DFT results

crystal & symmetry & case & theory & result \\
\hline
La$_{2}$CaSbN & P4/mmm & - & PBEsol & resistivity times mean free path, ρλ (in the basal plane) 14.50 10⁻¹⁶ Ω m²; resistivity times mean free path, ρλ (along c) 13.73 10⁻¹⁶ Ω m²; Poisson's ratio (Hill average) 0.257; longitudinal speed of sound in a polycrystal 4.624 km/s; transverse speed of sound in a polycrystal 2.644 km/s; elastic Debye temperature 302.0 K \\
Al$_{2}$InNAs$_{2}$ & Imm2 & with the lattice vectors of InAl$_{2}$NP$_{2}$ & LAK & calculated smallest direct gap 1.154 eV \\
zinc-blende SiGe & F-43m & +2.25% uniaxial strain along [110], other dimensions held & GFN1-xTB (tight binding) & energy relative to the unstrained cell 4.586 meV/atom; uniaxial stress, positive in tension 2.784 GPa \\
PdNiAuIn & Pmmm & -3% biaxial strain in the (001) plane, other dimensions held & AM05 & density of states within about 0.2 eV of the Fermi level 0.269 states/eV per atom; energy relative to the unstrained cell 35.69 meV/atom; mean in-plane stress, positive in tension -13.71 GPa \\